First-principles data

| crystal | space group | case | theory | result |
|---|---|---|---|---|
| hexagonal niobium disulfide | #187 | +4.5% shear strain between [11-20] and [1-100] | r²SCAN+D3(BJ) | nearest-neighbor distance averaged over all atoms 2.455 Å; min. S–1NN distance 2.453 Å; longest S–X distance (X = first-shell neighbor) 2.489 Å |
| monoclinic AgCu₂Sn₄ | #12 | on the lattice of NiCu2Sn4 | DFT (r2SCAN) | nearest-neighbor distance averaged over all atoms 2.686 Å; mean distance between the silver site and the 8 closest atoms 2.740 Å |
| NbPd2 | Immm | +2.4% biaxial strain in the (001) plane, other dimensions held | DFT (r2SCAN) | nearest-neighbor distance averaged over all atoms 2.803 Å; min. Nb–1NN distance 2.803 Å; longest Nb–X distance (X = first-shell neighbor) 2.899 Å |
| hexagonal BaZn₂Si | #194 | on the lattice of BaLi2Si | DFT (r2SCAN) | nearest-neighbor distance averaged over all atoms 2.871 Å; mean distance between the zinc site and the 7 closest atoms 2.921 Å |
| hexagonal W₂Fe₃Si | #194 | spins 120° order | DFT (PBEsol) | nearest-neighbor distance averaged over all atoms 2.442 Å |
| hexagonal Fe₅Si | #189 | on the lattice of Ni5Si | DFT (PBEsol) | nearest-neighbor distance averaged over all atoms 2.439 Å; mean distance between the iron site and the 12 closest atoms 2.446 Å |
| hexagonal TiPdGe | #189 | +2% uniaxial strain along [1-100], other dimensions held | DFT (r2SCAN) | nearest-neighbor distance averaged over all atoms 2.572 Å; min. Ge–1NN distance 2.488 Å; longest Ge–X distance (X = first-shell neighbor) 2.751 Å |
| Ti6CoS2 | P-62m | +3.6% shear strain between [0001] and [1-100] | DFT (r2SCAN) | nearest-neighbor distance averaged over all atoms 2.469 Å; min. Co–1NN distance 2.336 Å; longest Co–X distance (X = first-shell neighbor) 2.409 Å |
| rhombohedral silver indium selenide | #166 | +1.2% shear strain between [0001] and [11-20] | DFT (r2SCAN) | nearest-neighbor distance averaged over all atoms 2.775 Å; min. In–1NN distance 2.764 Å; longest In–X distance (X = first-shell neighbor) 2.821 Å |
| trigonal Co₂Si₃ | #164 | on the lattice of Co2Al3 | DFT (r2SCAN) | nearest-neighbor distance averaged over all atoms 2.379 Å; mean distance between the Si site and its first-shell neighbors 2.592 Å |
| monoclinic TaMo₃Se₆Te₂ | #8 | +2% uniaxial strain along [100], other dimensions held | r²SCAN+D3(BJ) | nearest-neighbor distance averaged over all atoms 2.573 Å; min. Mo–1NN distance 2.532 Å; longest Mo–X distance (X = first-shell neighbor) 2.731 Å |
| monoclinic HfTaS₂Se₂ | #12 | -2.25% biaxial strain in the (100) plane, other dimensions held | r²SCAN+D3(BJ) | nearest-neighbor distance averaged over all atoms 2.513 Å; min. S–1NN distance 2.469 Å; longest S–X distance (X = first-shell neighbor) 2.508 Å |
| monoclinic TaW₂ReS₈ | #8 | +2% uniaxial strain along [001], other dimensions held | r²SCAN+D3(BJ) | nearest-neighbor distance averaged over all atoms 2.410 Å; min. S–1NN distance 2.395 Å; longest S–X distance (X = first-shell neighbor) 2.458 Å |
| orthorhombic Ti₂Tl₃ | #43 | +1.2% shear strain between [001] and [010] | DFT (r2SCAN) | nearest-neighbor distance averaged over all atoms 2.917 Å; min. Tl–1NN distance 2.905 Å; longest Tl–X distance (X = first-shell neighbor) 3.445 Å |
| monoclinic Li₂CdSiS₂Te₂ | #5 | on the lattice of Li2ZnSiS2Te2 | DFT (PBEsol) | nearest-neighbor distance averaged over all atoms 2.329 Å; mean distance between the cadmium site and the 4 closest atoms 2.629 Å |
| monoclinic Ti₄SnS₁₀ | #12 | +3.6% biaxial strain in the (001) plane, other dimensions held | HSE06+D3 | nearest-neighbor distance averaged over all atoms 2.410 Å; min. Ti–1NN distance 2.349 Å; longest Ti–X distance (X = first-shell neighbor) 2.532 Å |
| HfZrCo2Zn2 | Amm2 | +3% shear strain between [010] and [100] | DFT (r2SCAN) | nearest-neighbor distance averaged over all atoms 2.539 Å; min. Zr–1NN distance 2.642 Å; longest Zr–X distance (X = first-shell neighbor) 3.357 Å |
| triclinic InCrBF₆ | #1 | spins up-up-down | DFT (PBEsol) | nearest-neighbor distance averaged over all atoms 1.665 Å |
| monoclinic Cd₂Zn₃Se₃Te₂ | #8 | on the lattice of Mg2Zn3Se3Te2 | hybrid DFT (HSE06) | nearest-neighbor distance averaged over all atoms 2.521 Å; mean distance between the cadmium site and the 4 closest atoms 2.689 Å |
| hexagonal ZrScC₄ | #191 | on the lattice of ZrScB4 | DFT (r2SCAN) | nearest-neighbor distance averaged over all atoms 2.061 Å; mean distance between the carbon site and the 3 closest atoms 1.821 Å |
| SbTe | Fm-3m | on the lattice of AsTe | DFT (r2SCAN) | nearest-neighbor distance averaged over all atoms 2.951 Å; mean distance between the antimony site and the 6 closest atoms 2.951 Å |
| InAlSe2 | P4/mmm | on the lattice of InSbSe2 | DFT (r2SCAN) | nearest-neighbor distance averaged over all atoms 2.931 Å; mean distance between the aluminum site and the 6 closest atoms 2.964 Å |
| C10H4Cl5NO2S | P-1 | -3% uniaxial strain along [001], other dimensions held | r²SCAN+D3(BJ) | nearest-neighbor distance averaged over all atoms 1.342 Å; min. S–1NN distance 1.731 Å; longest S–X distance (X = first-shell neighbor) 1.774 Å |
| Cd3PbTe4 | Pm-3m | on the lattice of Hg3PbTe4 | DFT (r2SCAN) | nearest-neighbor distance averaged over all atoms 3.107 Å; mean distance between the cadmium site and the 6 closest atoms 3.107 Å |